interphase-boundary diffusion of Mg along coincidence-matched Mo(110)/Ti-terminated TiN(111), 14:13 supercell match, relative rotation 0.8°, with the strain (0.2% and -2.7%) applied to TiN by r²SCAN (remark: this method missed its lab check; an idealized interface) → sum of migration energy along [-111] and any defect formation energy 4.17 eV, sum of migration energy along [1-12] and any defect formation energy 4.17 eV, activation energy in the easiest direction minus the bulk value -0.15 eV, effective boundary activation energy with segregation, Q_gb + E_seg, minus the bulk activation energy (lowest-Q direction) -0.18 eV
Si diffusion along the Σ9 (114)[1-10] symmetric tilt grain boundary in bcc Mo by r²SCAN (remark: this method missed its lab check) → sum of migration energy along [1-10] and any defect formation energy 2.19 eV, sum of migration energy along [22-1] and any defect formation energy 4.02 eV
Cl diffusion along the coincidence interface of Cu(111) with C-terminated 3C-SiC(-1-1-1), matched at 13:9 surface cells, rotated by 13.9°, SiC strained by -1.4% and -1.4% by RPBE (remark: the same calculation in r2SCAN missed its lab check; an idealized interface) → sum of migration energy along [-101] and any defect formation energy 1.49 eV, sum of migration energy along [1-21] and any defect formation energy 1.49 eV, activation energy in the easiest direction minus the bulk value 0.24 eV, effective boundary activation energy with segregation, Q_gb + E_seg, minus the bulk activation energy (lowest-Q direction) -0.73 eV
Si migration along the fcc Al Σ11 (113)[1-10] symmetric tilt GB by r²SCAN (remark: this method missed its lab check) → sum of migration energy along [1-10] and any defect formation energy 1.00 eV, sum of migration energy along [33-2] and any defect formation energy 1.37 eV, activation energy in the easiest direction minus the bulk value -0.35 eV, effective boundary activation energy with segregation, Q_gb + E_seg, minus the bulk activation energy (lowest-Q direction) -0.51 eV
Si diffusion along the coincidence interface of Rh(111) with O-terminated α-quartz SiO2(0001), 13:4 supercell match, relative rotation 13.9°, with the strain (-1.5% and -1.5%) applied to SiO2 by PBEsol (remark: the same calculation in r2SCAN missed its lab check; an idealized interface; metastable, as the host can rebuild around the defect; may depend on the cell's width) → sum of migration energy along [-101] and any defect formation energy 2.93 eV, sum of migration energy along [1-21] and any defect formation energy 2.93 eV, activation energy in the easiest direction minus the bulk value -0.31 eV, effective boundary activation energy with segregation, Q_gb + E_seg, minus the bulk activation energy (lowest-Q direction) -3.10 eV
Ag diffusion within the Σ5 symmetric tilt grain boundary with (310) boundary plane and [001] tilt axis in fcc Rh by r²SCAN (remark: this method missed its lab check; may depend on the cell's width) → sum of migration energy along [001] and any defect formation energy 2.08 eV, sum of migration energy along [1-30] and any defect formation energy 2.20 eV, activation energy in the easiest direction minus the bulk value -1.37 eV, effective boundary activation energy with segregation, Q_gb + E_seg, minus the bulk activation energy (lowest-Q direction) -2.12 eV
diffusion of C within the plane of the Σ3 (112)/[1-10] symmetric tilt GB of FCC Cu by RPBE (remark: the same calculation in r2SCAN missed its lab check) → sum of migration energy along [1-10] and any defect formation energy 0.48 eV, sum of migration energy along [11-1] and any defect formation energy 1.19 eV, activation energy in the easiest direction minus the bulk value -0.57 eV, effective boundary activation energy with segregation, Q_gb + E_seg, minus the bulk activation energy (lowest-Q direction) -0.97 eV
platinum diffusion along the (10-11)[1-210] symmetric tilt grain boundary in hexagonal close-packed ruthenium by r²SCAN (remark: this method missed its lab check) → sum of migration energy along [1-210] and any defect formation energy 3.76 eV, sum of migration energy along [10-1-2] and any defect formation energy 4.36 eV, activation energy in the easiest direction minus the bulk value -1.27 eV, effective boundary activation energy with segregation, Q_gb + E_seg, minus the bulk activation energy (lowest-Q direction) -1.33 eV
in-plane F diffusion at the Ir(111)/TiN(111) coincidence interface (N-terminated TiN), 16:13 supercell match, relative rotation 13.9°, with the strain (0.8% and 0.8%) applied to TiN by RPBE (remark: the same calculation in r2SCAN missed its lab check; an idealized interface) → sum of migration energy along [-101] and any defect formation energy 2.00 eV, sum of migration energy along [1-21] and any defect formation energy 2.00 eV, activation energy in the easiest direction minus the bulk value -0.81 eV, effective boundary activation energy with segregation, Q_gb + E_seg, minus the bulk activation energy (lowest-Q direction) -4.23 eV
S migration along the fcc Au Σ11 (113)[1-10] symmetric tilt GB by RPBE (remark: the same calculation in r2SCAN missed its lab check) → sum of migration energy along [1-10] and any defect formation energy 0.49 eV, sum of migration energy along [33-2] and any defect formation energy 0.57 eV, activation energy in the easiest direction minus the bulk value 0.05 eV, effective boundary activation energy with segregation, Q_gb + E_seg, minus the bulk activation energy (lowest-Q direction) -0.26 eV